Calculated properties

compound	system	theory	remark	initial-state O 1s binding-energy shift (relative to its element's mean in the defect-free film) [eV]	initial-state O 1s binding-energy shift (relative to the same atom without the defect) [eV]
amorphous 1:3:6 indium-gallium-zinc oxide	O atom (bonded to 1 Ga and 2 Zn; 2.96 Å from the defect) at an O vacancy holding one H (charge +1; as H on metal; the missing O was bonded to 1 Ga and 3 Zn; nearest metals Zn at 1.7 Å, Zn at 1.9 Å, Zn at 2.2 Å, Ga at 2.9 Å and Zn at 2.9 Å)	r²SCAN	not checked against measurements; a learned potential made the glass; without the cell's charged background, about 0.2 eV higher per unit of positive charge; with the core hole its sign may differ	-0.09	-0.01
amorphous InGaZnO4 (cooled at 270 K/ps)	O atom (bonded to 1 Ga and 3 Zn; 3.90 Å from the defect) at an O vacancy holding two H (charge 0; as two H on metals; the missing O was bonded to 2 In and 2 Ga; nearest metals Ga at 1.8 Å, In at 2.1 Å, Ga at 2.4 Å, In at 2.5 Å and In at 3.6 Å)	r²SCAN	not checked against measurements; a learned potential made the glass; with the core hole its sign may differ	0.38	0.01
amorphous gallium-zinc oxide (1:2 Ga:Zn)	O atom (bonded to 1 Ga and 2 Zn; 2.81 Å from the defect) at interstitial H (charge -1; as H on metal; nearest metals Zn at 1.7 Å, Zn at 1.7 Å, Zn at 2.6 Å, Ga at 2.6 Å and Zn at 3.4 Å)	r²SCAN	not checked against measurements; a learned potential made the glass; usually not the lowest form at this charge; without the cell's charged background, about 0.2 eV higher per unit of positive charge; with the core hole its sign may differ	-0.24	-0.19
amorphous 1:1:4 indium-gallium-zinc oxide	O atom (bonded to 1 Ga and 3 Zn; 3.00 Å from the defect) at an O vacancy holding one H (charge -1; as H on metal; the missing O was bonded to 2 Ga and 1 Zn; nearest metals Ga at 1.8 Å, Zn at 1.9 Å, Ga at 2.7 Å, Ga at 3.1 Å and Ga at 3.4 Å)	r²SCAN	not checked against measurements; a learned potential made the glass; it may ionize in a larger cell; metals trap two of the electrons, and in HSE06 such forms are almost never as stable as charge +1; without the cell's charged background, about 0.2 eV higher per unit of positive charge; with the core hole its sign may differ	-0.04	-0.34